First-principles data

triclinic ZnPt₄Pd in P1̄ by DFT (r2SCAN) -> palladium 4d density of states at the Fermi energy per eV per palladium atom 1.00, platinum 5d density of states at the Fermi energy per eV per platinum atom 1.16, zinc 3d density of states at the Fermi energy per eV per zinc atom 0.014
rhombohedral Pt₉La₂Ba in R3̄m by DFT (r2SCAN) -> barium 5d density of states at the Fermi energy per eV per barium atom 0.31, lanthanum 5d density of states at the Fermi energy per eV per lanthanum atom 0.31, lanthanum 4f density of states at the Fermi energy per eV per lanthanum atom 0.047, platinum 5d density of states at the Fermi energy per eV per platinum atom 0.64
cubic Rh₁₂Ce₄Si in Im3̄m by DFT (r2SCAN) -> cerium 5d density of states at the Fermi energy per eV per cerium atom 0.36, cerium 4f density of states at the Fermi energy per eV per cerium atom 0.47, rhodium 4d density of states at the Fermi energy per eV per rhodium atom 0.94, silicon 3p density of states at the Fermi energy per eV per silicon atom 0.15
tetragonal Ga₄ZnCu₃Y₂ in P4̄m2 by DFT (r2SCAN) -> yttrium 4d density of states at the Fermi energy per eV per yttrium atom 0.70, copper 3d density of states at the Fermi energy per eV per copper atom 0.11, zinc 3d density of states at the Fermi energy per eV per zinc atom 0.014, gallium 4s density of states at the Fermi energy per eV per gallium atom 0.033, gallium 4p density of states at the Fermi energy per eV per gallium atom 0.35